formula & functional & remark & thermochemical threshold at 0 K [eV] \\
\hline
the gas-phase dissociative ionization e⁻ + CoCp(OH2) → Co(OH2)⁺ + Cp + 2 e⁻ & B2GP-PLYP-D3(BJ)//ωB97X-D3(BJ) & not checked against measurements & 9.55 \\
electron-impact dissociative attachment of NiHF gas forming NiF and H⁻ & CCSD(T)//ωB97X-D3(BJ) & not checked against measurements & 2.06 \\
gas-phase dissociative electron attachment e⁻ + Se(OH)(OMe) → Se(OMe) + OH⁻ & r²SCAN-D4//ωB97X-D3(BJ) & not checked against measurements & 1.17 \\
electron-impact dissociative attachment of HCHO gas forming HCO and H⁻ & CCSD(T)//ωB97X-D3(BJ) & not checked against measurements & 3.01 \\
ionizing electron–Rh(CO)(N$_{2}$) collision producing Rh(N$_{2}$) + CO⁺ + 2e in the gas phase & B2GP-PLYP-D3(BJ)//ωB97X-D3(BJ) & not checked against measurements & 16.29 \\
gas-phase ion-pair dissociation e⁻ + NOI → NI⁺ + O⁻ + e⁻ & r²SCAN-D4//ωB97X-D3(BJ) & not checked against measurements & 13.98 \\
PF$_{3}$⁻ formation from gaseous Rh(CO)(PF$_{3}$) by electron-induced ion-pair dissociation, leaving Rh(CO)⁺ & CCSD(T)//ωB97X-D3(BJ) & not checked against measurements; some of this molecule's thresholds have a large triples correction & 9.88 \\
electron-impact dissociative attachment of MoO$_{2}$(NH$_{2}$)$_{2}$ gas forming MoO(NH$_{2}$)$_{2}$ and O⁻ & r²SCAN-D4//ωB97X-D3(BJ) & not checked against measurements; a ground state's spin is unsure & 5.63 \\
gas-phase dissociative electron attachment e⁻ + SiH3(vinyl) → SiH2(vinyl)⁻ + H & CCSD(T)//ωB97X-D3(BJ) & not checked against measurements & 2.52 \\
gas-phase dissociative ionization e⁻ + PH2(NEtMe) → PH(NEtMe)⁺ + H + 2 e⁻ & PBE0-D3(BJ)//ωB97X-D3(BJ) & not checked against measurements & 9.66 \\
gas-phase ion-pair formation e⁻ + ZrCpMe → ZrMe⁺ + Cp⁻ + e⁻ & PBE0-D3(BJ)//ωB97X-D3(BJ) & not checked against measurements & 8.97 \\
gas-phase dissociative electron attachment e⁻ + MoCl4(OEt) → MoCl3(OEt) + Cl⁻ & PBE0-D3(BJ)//ωB97X-D3(BJ) & not checked against measurements & -1.12 \\